{"compound": "monoclinic HfO2", "space_group": "P21/c", "system": "threefold O site", "method": "GGA-PBEsol", "minimum oxygen–hafnium separation r_min [Å]": 2.03, "O–Hf stretching force constant for the nearest Hf atom [eV/Å²]": 7.2, "distance between O and its 2nd closest neighboring Hf atom [Å]": 2.04, "O–Hf stretching force constant for the 2nd nearest Hf atom [eV/Å²]": 6.7, "O–Hf distance (3rd nearest Hf atom) [Å]": 2.12, "spring constant for stretching between oxygen and the 3rd closest hafnium atom [eV/Å²]": 4.1}